## RuH2(PF3)4 adsorbed on Al-terminated RuAl(100) precovered with 2.5 CH3 per nm², 1.61 nm² cell
RPBE//rev-vdW-DF2 results
remark: the same calculation in rev-vdW-DF2 missed its lab check on clean surfaces; an adsorbed state may be short-lived
chemisorption or physisorption energy (negative if bound): 0.38 eV